At the r2SCAN+rVV10 level, the band of the scissor of CH2 bonded to two C (mixed with the antisymmetric deformation of CH3 bonded to C; one mode per cell) at the reacting site after the step Si-H* + Si(nPr)Cl3 → Si-Si(nPr)Cl2* + HCl on Si(100)-(2×1), with one H on each dimer atom (1.2 nm² cell) (remark: not checked against measurements; this method's intensities are noisy on Si and Ge, and weak ones by twofold or more; the product may have lower forms) shows an infrared band strength per cell for out-of-plane polarisation of 0.0 km/mol.
According to DFT-PBEsol, the band of the O-H stretch of OH bonded to Si (2 modes per cell) at the reacting site before the step Mo(CO)6 → Mo(CO)5* + CO on α-cristobalite SiO<sub>2</sub>(101) with a single-silanol density of 4.9 nm⁻² (lateral cell size 1.6 nm²) (remark: not checked against measurements; rough, from few k-points) has an infrared intensity per cell, sum of the two in-plane polarizations of 810 km/mol.